| formula | space group | method | remark | result |
|---|---|---|---|---|
| B2Os2Y(111) slab | No. 70 | RPBE | on (111), nearest to B and Os | RPBE activation energy for N2 dissociation from the gas phase 0.37 eV; dissociation barrier of adsorbed N2 (RPBE) 1.44 eV; DFT-RPBE transition state energy for dissociative chemisorption of N2 0.37 eV; RPBE dissociative adsorption energy of N2 (adjacent fragments) -0.95 eV |
| AsGa2Ge9Ta6(001) slab | No. 5 | RPBE | on (001), next to Ta | RPBE activation energy for N2 dissociation from the gas phase 1.27 eV; dissociation barrier of adsorbed N2 (RPBE) 1.87 eV; DFT-RPBE transition state energy for dissociative chemisorption of N2 1.27 eV |
| Al4CaCo2La(001) slab | No. 11 | RPBE | on (001), next to Al, Ca, Co and La | RPBE activation energy for N2 dissociation from the gas phase 0.29 eV; dissociation barrier of adsorbed N2 (RPBE) 0.98 eV; DFT-RPBE transition state energy for dissociative chemisorption of N2 0.29 eV; RPBE dissociative adsorption energy of N2 (adjacent fragments) -0.79 eV |